Simulation summary

Crystal	Space group	Theory	Reflectivity at 450 nm [%]	Reflectivity at 550 nm [%]	Reflectivity at 633 nm [%]	Reflectivity at 650 nm [%]
δ-TiH2	Fm-3m	DFT (r2SCAN)	49	52	55	56
BaPd₂As	No. 141	r2SCAN+rVV10	38	39	39	38
HoAu3Al7	R-3c	DFT (r2SCAN)	58	58	59	58
BaMgZnAl₂	No. 44	DFT (r2SCAN)	55	58	58	58
Zr2MnOs3	R-3m	DFT (r2SCAN)	58	61	61	61
LaIr₂GaSi	No. 129	DFT (r2SCAN)	48	47	48	50
In6Ga5Sn	C2/m	DFT (r2SCAN)	85	84	84	84
Hf₂NiPtCu₂Al₂	No. 115	DFT (r2SCAN)	40	40	49	52